First-principles data

formula & space group & case & theory & remark & result & experiment \\
\hline
KLaTi2O6 (potassium lanthanum titanium oxide) & P4/mmm & on the lattice of KLaHf2O6 & AM05 & doubtful & hole eff. mass (directional harmonic avg.) 1.569 m_e & - \\
Ge1 O4 Zr1 & R-3m & on the lattice of HfZrO4 & GGA-PBE & - & hole eff. mass (directional harmonic avg.) 1.000 m_e & - \\
Zn5SSe4 & R3m & +0.5% biaxial strain in the (0001) plane & PBE+D3(BJ) & - & hole eff. mass (directional harmonic avg.) 0.268 m_e & - \\
Bi4 Ge1 Te7 & P-3m1 & +4.5% shear strain between [11-20] and [1-100] & rev-vdW-DF2 & doubtful: the gap is so narrow that the bands may be inverted & hole eff. mass (directional harmonic avg.) 0.084 m_e & - \\
ZnIn2Se4 (zinc indium selenide) & I-4 & - & GGA-PBE & - & hole eff. mass (directional harmonic avg.) 0.258 m_e & - \\
CuP2 & P21/c & +0.75% shear strain between [010] and [001] & GGA-PBE & doubtful & hole eff. mass (directional harmonic avg.) 0.412 m_e & - \\
B1 In1 N2 & R3m & - & GGA-PBE & - & hole eff. mass (directional harmonic avg.) 0.309 m_e & - \\
GaAlO3 (gallium aluminum oxide) & Cm & +3% uniaxial strain along [001] & rev-vdW-DF2 & - & hole eff. mass (directional harmonic avg.) 3.187 m_e & - \\
Al1 B1 In1 N3 & P21 & - & RPBE & - & hole eff. mass (directional harmonic avg.) 0.969 m_e & - \\
RbGaO2 (rubidium gallium oxide) & Fd-3m & -1% biaxial strain in the (001) plane & LDA & doubtful & hole eff. mass (directional harmonic avg.) 1.931 m_e & - \\
monoclinic InSe & - & - & WC & - & hole eff. mass (directional harmonic avg.) 0.247 m_e & InSe (hexagonal): hole mass = 0.5 m_e (in the basal plane) \\
Ge1 S2 Sn1 & Pma2 & - & vdW-DF-cx & - & hole eff. mass (directional harmonic avg.) 0.223 m_e & - \\
Cd2 Hf1 N4 Si1 & Pc & - & GGA-PBE & doubtful & hole eff. mass (directional harmonic avg.) 1.603 m_e & - \\
Ga3AlO6 & R3 & +1.6% biaxial strain in the (0001) plane & GGA-PBEsol & - & hole eff. mass (directional harmonic avg.) 1.671 m_e; strain-induced change in total energy 7.062 meV/atom; average of the two in-plane principal stresses (tension taken as positive) 7.399 GPa & - \\
ScAl3O6 & R3 & -1.5% biaxial strain in the (0001) plane, other dimensions held & LDA & doubtful & hole eff. mass (directional harmonic avg.) 2.574 m_e & - \\
Y2ScInN4 (yttrium scandium indium nitride) & R3m & -4.5% biaxial strain in the (0001) plane, other dimensions held & vdW-DF-C09 & - & hole eff. mass (directional harmonic avg.) 0.409 m_e & - \\
matlockite-type SrFBr & P4/nmm & -2% uniaxial strain along [110] & GGA-PBE & doubtful & hole eff. mass (directional harmonic avg.) 1.508 m_e & - \\
BaSrHf2O6 & P4/mmm & +2.25% shear strain between [001] and [110] & LDA & doubtful & hole eff. mass (directional harmonic avg.) 1.192 m_e & - \\
Al5 As1 P4 & Imm2 & - & GGA-PBE & - & hole eff. mass (directional harmonic avg.) 0.448 m_e & - \\
Ga5AlN6 & Cm & - & GGA-PBEsol & - & hole eff. mass (directional harmonic avg.) 0.414 m_e & - \\
AuBr & P42/ncm & +1.2% biaxial strain in the (001) plane & LDA & - & hole eff. mass (directional harmonic avg.) 0.641 m_e & - \\
cubic GaAs & - & at 3 GPa & PBE+D3(BJ) & - & hole eff. mass (directional harmonic avg.) 0.089 m_e & GaAs (F-43m) at ambient pressure: hole mass = 0.5 m_e (298 K) \\
LuScTa2O8 & P2 & -2.25% biaxial strain in the (001) plane, other dimensions held & GGA-PBE & doubtful & hole eff. mass (directional harmonic avg.) 2.657 m_e & - \\
GeSc3SbSe7 & P3m1 & - & r²SCAN & - & hole eff. mass (directional harmonic avg.) 1.083 m_e & - \\
Cl6 Ge1 Sn1 Tl2 & Pm & - & r²SCAN & doubtful & hole eff. mass (directional harmonic avg.) 1.125 m_e & - \\
cubic BaZrO3 & - & +2.25% uniaxial strain along [001], other dimensions held & GGA-PBEsol & doubtful & hole eff. mass (directional harmonic avg.) 1.226 m_e & - \\
InGaAl2O6 (indium gallium aluminum oxide) & Cm & +3% biaxial strain in the (100) plane & PBE+D3(BJ) & doubtful & hole eff. mass (directional harmonic avg.) 3.135 m_e & - \\
cubic GaP & - & +4.5% shear strain between [110] and [001] & PBE+D3(BJ) & - & hole eff. mass (directional harmonic avg.) 0.221 m_e; strain-induced change in total energy 8.340 meV/atom; shearing stress 2.913 GPa & unstrained GaP (cubic, F-43m): hole mass = 0.6 m_e \\
pre-perovskite PbTiO3 & I4/m & - & GGA-PBE & - & hole eff. mass (directional harmonic avg.) 1.214 m_e & - \\
LiGaO2 (lithium gallium oxide) & P4/mmm & +0.8% uniaxial strain along [001] & LDA & - & hole eff. mass (directional harmonic avg.) 1.127 m_e; strain-induced change in total energy 0.813 meV/atom; σ (uniaxial, tension positive) 4.239 GPa & - \\
ScTlS2 (scandium thallium sulfide) & P63/mmc & +1.2% biaxial strain in the (10-10) plane & GGA-PBE & - & hole eff. mass (directional harmonic avg.) 0.354 m_e; strain-induced change in total energy 2.008 meV/atom; average of the two in-plane principal stresses (tension taken as positive) 1.197 GPa & - \\
Ge1 O7 Sc2 Si1 & Cm & - & GGA-PBEsol & doubtful & hole eff. mass (directional harmonic avg.) 3.024 m_e & - \\